A surface W atom (bonded to H and 10 W, and to C and Si of the adsorbate; 0.1 Å above the adsorbate-free surface's top heavy atom; one of 2 alike) beside reacted SiMe3Cl (split into C3H9Si (on W) and Cl (on W)) on bare W(110) (coverage 0.88 per nm²) was studied in r²SCAN+rVV10 (remark: other products may be lower), where its d_W-H equals 2.13 angstrom, its shortest W–W bond equals 2.71 angstrom, its max. W-W bond distance equals 3.19 angstrom, its W–C bond length to the adsorbate equals 2.63 angstrom and its W–Si bond length to the adsorbate equals 2.74 angstrom.